At the DFT (PBEsol) level, Zr2Rh6B (space group Fm-3m) shows a cell volume per atom of 14.1 A^3/atom.

According to hybrid DFT (HSE06), Cd2Y6Ga3Si (space group I4mm) has a cell volume per atom of 23.7 A^3/atom.

According to hybrid DFT (HSE06), ordered Cs0.25Rb0.5K0.25H (space group P4/mmm) has a cell volume per atom of 28.0 A^3/atom.

According to DFT (r2SCAN), Ba3Sr2N2S2 (space group Cm) has a cell volume per atom of 28.4 A^3/atom.

At the DFT (r2SCAN) level, Rb2PdF2IBr (space group Pm) shows a cell volume per atom of 28.8 A^3/atom.

At the Stillinger-Weber (force field) level, ordered Zn0.25Hg0.75Se (space group P-43m) shows a cell volume per atom of 26.7 A^3/atom.

According to DFT (PBEsol), LaMo2Ge2C (space group P4/mmm) has a cell volume per atom of 16.6 A^3/atom.

At the MS0 level, Ba2ZrGeO6 (space group P4/mmm) shows a cell volume per atom of 13.5 A^3/atom.